{"formula": "amorphous form of InGaZnO₄", "case": "O atom (bonded to 4 In; 3.21 Å from the defect) at an O vacancy holding one H (charge +1; as H on metal; the missing O was bonded to 1 In and 2 Zn; nearest metals Zn at 2.0 Å, In at 2.1 Å, Zn at 2.3 Å, Ga at 2.8 Å and Ga at 3.0 Å)", "xc": "HSE06 on r²SCAN geometries", "remark": "such values missed their lab check; a learned potential made the glass", "electric quadrupole coupling constant C_Q of the O-17 nucleus [MHz]": 4.06}